First-principles data

[r²SCAN+rVV10] face-centered cubic Pr(311): work function = 3.0 eV [observed: Pr (P63/mmc): work function 2.7 eV (mean of literature values)]
[phonons at Γ and the response to a field (r²SCAN+rVV10)] SnP2Se3S3 (R3, rhombohedral): static permittivity, as AMSET was given it = 11.2, polar phonon's effective energy = 23 meV
[HSE06, without spin-orbit coupling] periclase (MgO): calculated band gap in the photodiode = 6.54 eV
[r2SCAN] VAgCaO4 (Pnma, orthorhombic): net moment = 0.0 μB per atom